Simulation summary

According to DFT (r2SCAN), YMoN₃ (space group Ama2) (-1.5% (010) biaxial strain) has a lowest optical phonon at the zone centre (negative if imaginary) of 89.57 cm⁻¹, a mean electronic relative permittivity of 7.636 and a long-wavelength refractive index (mean over directions) of 2.763.
At the hybrid DFT (HSE06) level, Zr₂S (space group P6₃/mmc) shows a lowest optical phonon at the zone centre (negative if imaginary) of 89.34 cm⁻¹.
At the DFT (r2SCAN) level, BaSbAsO₆ (space group P312) (P = 16 GPa) shows a lowest optical phonon at the zone centre (negative if imaginary) of 109.0 cm⁻¹.
At the DFT (r2SCAN) level, Pd₄SiGe₃ (space group Pmm2) shows a lowest optical phonon at the zone centre (negative if imaginary) of -54.44 cm⁻¹.